DFT results

(110) surface of tungsten, initially bare, with 7.1 hydrogen atoms added per square nanometer, recoil ejection of W from the surface, surface-normal outward recoil, E_r = 11.34 eV, W with 10 W-W / 3 W-H bonds to the surface, 1.07 Å below the topmost atom, lateral cell 0.85 nm², 0 K, one trajectory by r2SCAN molecular dynamics → W rise (t = 166.67 fs) 3.51 angstrom, W rise (t = 216.58 fs) 4.01 angstrom, W rise (t = 272.83 fs) 4.51 angstrom